Computed values

Co7Ga in P-6m2 by r2SCAN -> V/N 11.0 Å³/atom
half-Heusler ZrNiBi by r2SCAN -> net magnetization 0.00 Bohr magnetons per atom
NaCaY2F9 in P63 by r2SCAN -> theoretical density 4.21 g cm⁻³, formation energy ΔEcp relative to the most competing phases -4 meV/atom, cohesive energy per atom 5.70 eV per atom
Rb2CoCl2F4 in I4/mmm by r²SCAN+U -> theoretical density 3.56 g cm⁻³, formation energy ΔEcp relative to the most competing phases 112 meV/atom
TiMoC2 in R-3m by r2SCAN -> B0 310 GPa
ZrTeI in R-3m by r²SCAN+rVV10 -> V/N 31.2 Å³/atom
Y2MnRhO6 in P21/c by PBE -> maximum atomic magnetic moment μ_max 2.94 μB, saturation magnetization 0.00 T, energy advantage of parallel spin alignment over the best alternative arrangement -32 meV per magnetic atom
cohenite (Fe3C) by r2SCAN -> formation energy per atom 0.16 eV per atom [measured: formation enthalpy 25.1 kJ/mol, or 0.065 eV/atom (298 K)]